First-principles data

Compound & System & Theory & Remark & Initial-state C 1s binding-energy shift caused by the defect (one atom 2.9 Å from the defect's centre) [eV] & Initial-state Si 2p binding-energy shift caused by the defect (one atom 3.0 Å from the defect's centre) [eV] & Initial-state C 1s binding-energy shift caused by the defect (one atom 3.0 Å from the defect's centre) [eV] & Initial-state Si 2p binding-energy shift caused by the defect (one atom 3.2 Å from the defect's centre) [eV] & Initial-state C 1s binding-energy shift caused by the defect (one atom 3.2 Å from the defect's centre) [eV] & Initial-state Si 2p binding-energy shift caused by the defect (one atom 3.4 Å from the defect's centre) [eV] \\
\hline
SiO2/4H-SiC(11-20) interface & O vacancy with added H (charge +1; 0.7 Å into the amorphous SiO2 from the interface; nearest its centre are H at 1.2 Å, O at 1.3 Å and Si at 1.6 Å) in a stack & PBEsol on HSE06 geometries & atoms' shifts narrowly missed their lab check; one small model of the interface; the passivant doesn't stay bonded at the defect & 0.74 & 0.66 & 0.53 & 0.52 & 0.74 & 0.76 \\